| crystal | symmetry | system | functional | result | experiment |
|---|---|---|---|---|---|
| NbWSSe3 | P3m1 | at 8 GPa | r2SCAN+rVV10 | near-Fermi-level density of states (DOS, window half-width ≈ 0.2 eV) 0.438 states/eV per atom | - |
| orthorhombic NbAu5 | Cmmm, no. 65 | [001] axis strained uniaxially by -2.4% | DFT (r2SCAN) | V/N 17.6 Å³/atom | - |
| cubic Sr3AsCl3 | Pm-3m, no. 221 | - | hybrid DFT (HSE06) | calculated E_g (direct) 2.456 eV | - |
| tetragonal YSi2 | I4/mmm, no. 139 | - | hybrid DFT (HSE06) | calculated energy band gap 0.00 eV | YSi2 (phase not stated): band gap 0 eV (metallic, no gap) |